- interfacial F in the Cu(111)/Ta-TaN(0001) coincidence interface (Ta-terminated TaN, WC structure type), 1 solute per 0.66 nm², 4:3 surface unit cell match, twist angle 30°, TaN strain -0.6% and -0.6%: PBEsol (remark: the same calculation in r2SCAN missed its lab check; an idealized interface, with no sites tried inside the TaN; the two sides sheared, so it depends on the coverage; the conductor would break within itself first) Rice-Wang change in the work of separation per solute atom (negative if embrittling) (solute on the TaN fracture surface) -3.66 eV
- gas-phase reaction GaH2(OSiMe3) → GaH + SiMe3(OH): ωB97M-V//PBE0-D3(BJ) (remark: not checked against measurements) activation enthalpy at 298 K (one step) 238.9 kJ/mol, Gibbs energy of activation at 298 K and 1 bar (one step) 235 kJ/mol, Gibbs energy of activation at 500 K and 1 bar (one step) 233 kJ/mol, Gibbs energy of activation at 700 K and 1 bar (one step) 232 kJ/mol
- reaction RuF* → Ru* + F* on Ru(0001) precovered with 7.9 SiF per nm², surface cell area 1.02 nm²: harmonic transition-state theory on r2SCAN+rVV10//rev-vdW-DF2 (remark: the same calculation in rev-vdW-DF2 missed its lab check on clean surfaces' barriers; the layer rearranges into a lower form than its reference; the layer has a lower arrangement that the search missed; the barrier may be too high, as the path starts above the reactants' lowest state; counts from the reactant's rearranged layer; the top may be too high, as its layer is in a higher form than the reactant's; the search may have missed a lower arrangement of the layer; a lower path, on which other bonds change too, may exist) log10 of the forward rate constant in s⁻¹ (200 °C) -7.7, log10 of the forward rate constant in s⁻¹ (300 °C) -4.2, log10 of the forward rate constant in s⁻¹ (400 °C) -1.7
- oxygen interstitial defect in amorphous In-Ga-Zn oxide of metal composition In:Ga:Zn = 2:1:2, site where it relaxes to a peroxide ion in the 0 charge state, with one O coordinated to Zn at 1.94 and 1.95 Å and the other to Ga at 1.90 Å and Zn at 2.10 Å: HISS (remark: a learned potential made the glass; not checked against measurements, and a related check on crystals missed; a single hole may be bound too weakly; one site in one model) effective correlation energy U -1.40 eV
- rupture of the Si–O linkage of Si(OH)$_2$F-OSi(OH)$_3$ (a molecular model of SiO$_2$) on attack by HF together with CH3COOH in water, 1 M pre-complexed etchant, +3 explicit H2O, associative route: ωB97M-V/SMD//B3LYP-D4 (remark: this method missed its lab check) electronic energy of the product complex relative to the separated reactants -61.9 kJ/mol
- amorphous In-Ga-Zn oxide (In:Ga:Zn = 3:1:2), In atom (with a share of the trapped electrons; neighbours O at 2.27, 2.33 and 2.35 Å; nearest metal Zn at 3.32 Å; 1.66 Å from the defect) at an O vacancy (charge 0; the missing O was bonded to 2 In and 1 Ga; nearest metals In at 1.7 Å, In at 2.3 Å, Ga at 2.4 Å, Ga at 3.1 Å and Zn at 3.5 Å): r²SCAN (remark: such values missed their lab check, which had only other elements; a learned potential made the glass; it may ionize in a larger cell) quadrupole coupling C_Q of ¹¹⁵In 105 MHz, field-gradient asymmetry η 0.66
- gaseous AlCl2(NH3), name: amminedichloroaluminium: B2GP-PLYP-D3(BJ)//ωB97X-D3(BJ) (remark: not checked against measurements) vertical ionization energy 7.34 eV, adiabatic ionization energy 6.08 eV, vertical electron affinity 0.76 eV, adiabatic electron affinity (the anion is in loosely held pieces) 1.33 eV, anion vertical detachment energy (the anion is in loosely held pieces) 3.02 eV
- Ir(EtCp)(cod) adsorbed on Al/Ir-terminated IrAl(110), cod: 1,5-cyclooctadiene: rev-vdW-DF2 (remark: this method missed its lab check on binding energies) harmonic free energy of adsorption at 10 Pa (200 °C) 0.40 eV, harmonic free energy of adsorption at 10 Pa (300 °C) 0.69 eV, harmonic free energy of adsorption at 10 Pa (400 °C) 0.97 eV
- cyclo[CH(SiI$_2$)CHCHCHCH](ads) → C5H5(ads) + SiI$_2$(ads) over Si-terminated TaSi$_2$ (10$\bar{1}$2): harmonic transition-state theory on r2SCAN+rVV10//rev-vdW-DF2 (remark: the same calculation in rev-vdW-DF2 missed its lab check on barriers) log10 of the forward rate constant in s⁻¹ (200 °C) 2.3, log10 of the forward rate constant in s⁻¹ (300 °C) 4.3, log10 of the forward rate constant in s⁻¹ (400 °C) 5.7, log10 of the backward rate constant in s⁻¹ (300 °C, per site at unit coverages) 6.4
- amorphous mixed oxide of indium, gallium and zinc in the atomic proportions 1:3:2, O atom (neighbours Ga at 1.94 Å (which has 4 O), Ga at 1.94 Å (4 O), Zn at 2.11 Å (4 O), In at 2.24 Å (5 O); 3.72 Å from the defect) at an O vacancy (charge +2; the missing O was bonded to 2 In, 1 Ga and 1 Zn; nearest metals Ga at 2.1 Å, In at 2.3 Å, Zn at 2.5 Å, In at 2.7 Å and Ga at 3.6 Å): r2SCAN with a full core hole (remark: such values missed their lab check; a learned potential made the glass; includes a lasting rearrangement of the glass) shift of the onset of the O K-edge absorption (relative to the same atom without the defect) 0.73 eV, shift of the centroid of the O K-edge absorption (relative to the same atom without the defect) -0.05 eV
- Pt$_2$Al$_3$ (P$\bar{3}$m1), Cl substituting for Al in an off-center position, Al site, Wyckoff position 2d: r2SCAN + defect scattering theory (remark: not checked against measurements) residual resistivity in the dilute limit (averaged over directions) 34.3 μΩ cm per at.%, residual resistivity in the dilute limit (along a) 25.9 μΩ cm per at.%, residual resistivity in the dilute limit (along c) 51.1 μΩ cm per at.%
- gaseous AsHF, name: fluorohydridoarsenic: binary-encounter-Bethe (BEB) theory on Hartree-Fock orbitals with an ωB97M-V threshold (remark: not checked against measurements) total electron-impact ionization cross section at 70 eV 4.82 Å², total electron-impact ionization cross section at 100 eV 4.72 Å², total electron-impact ionization cross section at 200 eV 3.81 Å², total electron-impact ionization cross section at 500 eV 2.28 Å², total electron-impact ionization cross section at 1000 eV 1.40 Å²
- [Ru(NH$_3$)$_3$(OH)(H$_2$O)$_2$]²⁺ complex in water, octahedral structure, 2S + 1 = 2: B3LYP-D4/C-PCM with no outer waters O-H bond length of the most positive H 0.972 Å, zero-point energy 478.8 kJ/mol, coordination number of Ru 6
- zinc blende SiGe, vacancy–H defect pair (v$_\text{Si}$–H$_\text{i}$), ordered alloy, ground-state structure in each charge state: HSE06 (remark: a charge isn't stable at this strain; not checked against measurements) change in formation energy at +2% biaxial strain in the (001) plane in the most favourable orientation (charge +1, Fermi level at the valence band top) 95 meV
- shorted SrMoO$_3$(001)/KNbO$_3$(001)/SrMoO$_3$(001) MFM stack (tetragonal P4mm ferroelectric, MoO$_2$ electrode termination), KO-terminated film of 17 cation planes, cubic perovskite SrMoO$_3$ electrodes coherently strained to the film, sharp interfaces, monodomain: r2SCAN+rVV10 (remark: not checked against measurements) out-of-plane strain in the film's middle (relative to the bulk at the same in-plane lattice) -0.5 %, mean out-of-plane polar cation-anion offset in the bulk 0.14 Å
- ZrO$_2$ with the monoclinic P21/c structure, Gd acceptors on 6.25% of the cation sublattice, O-site vacancies (1.56%) providing charge compensation, in-plane lattice fixed to the polar phase's (001) plane at -2% biaxial strain, most stable orientation of this phase, one Zr$_{30}$Gd$_2$O$_{63}$ special quasirandom structure: r2SCAN+rVV10 (remark: not checked against measurements) energy relative to the polar Pca21 film -5.4 meV per formula unit
- clean Si(001)-2×1, band of the Si-As stretch of AsH2 bonded to Si (mixed with the motion of the slab's own bonds; one mode per cell) at the reacting site after the step AsH3(g) → AsH2* + H* (at the two atoms of one dimer (bare Si and bare Ge)), 2.4 nm² cell: rev-vdW-DF2 (remark: the product may have lower forms) mean length of the stretching bonds 2.402 Å
- second transition state in the aqueous cleavage of the Si-N bond of SiF3-NHSiH3 (a cluster model of silicon nitride) by water (helped by F⁻), 3 further explicit waters, etchant at 1 mol/L, associative path; at this point: Si-O forms: B3LYP-D4/C-PCM Si-N distance (bond to the leaving group) 1.741 Å, magnitude of the imaginary frequency 88 cm-1, Si-O distance (forming bond) 2.599 Å, angle between the forming bond and the bond to the leaving group 81 degrees
- rutile SnO2 (P42/mnm), Mo on Sn's site, charge +2, atom: O with 1 Mo at 1.92 Å and 2 Sn at 2.17 to 2.18 Å, 1.9 Å from the defect: HSE06 ΔSCF on r2SCAN geometries (remark: such values missed their lab check) core-level O 1s binding-energy shift (relative to the perfect crystal) 1.06 eV
- gaseous B(NH2)3, name: triaminoborane: ωB97X-D3(BJ) Hirshfeld charge on the B atom 0.19 e, Hirshfeld charge on each amido ligand -0.07 e
- Al replacing In near the interface of an amorphous HfO$_2$ layer on amorphous In$_2$O$_3$, 0.3 Å deep in a-In$_2$O$_3$, measured from interface 1: TASK (remark: one site in one model; shallow levels aren't counted) stable charge across the gap of amorphous In2O3 0.00 e
- the aqueous cleavage of the Si-O bond of Si(OSiH3)2(OH)-OSiH3 (a cluster model of SiO2) by HF, 3 further explicit waters, etchant at 1 mol/L, associative path: ωB97M-V/C-PCM//B3LYP-D4 (remark: this method missed its lab check; the change with temperature is unreliable) log10 of the Eyring rate per bond in s⁻¹ (80 °C, 1 mol/L of etchant) 1.2
- N vacancy near the interface of a SiO$_2$ layer on top of Si$_3$N$_4$, 1.1 Å into the a-Si$_3$N$_4$ layer from interface 2, bonded to 3 Si, E$_F$ at E$_V$(a-Si$_3$N$_4$), reference: N$_2$ molecules: HISS (remark: one site in one model; the defect moves or rebonds away from this site; not checked against measurements) formation energy (charge +1) 0.67 eV, formation energy (charge 0) 3.46 eV, formation energy (charge -1) 6.78 eV
- gas-phase reaction SiH2Br2 + NH3 → SiHBr2(NH2) + H2: PBE0-D3(BJ) reaction enthalpy at 298 K -51.9 kJ/mol, reaction entropy at 298 K and 1 bar -15 J/(mol K)